Simulation summary

ordered Al0.75Ga0.25O (space group P1) was studied in r2SCAN meta-GGA, where its average distance from Al to its 3 nearest neighbors equals 1.799 Å.